Q: What does DFT-HSE06 give for AlAs2Ga2N (I-4m2) (under 10 GPa)?
A: The calculated band gap is 0.90 eV.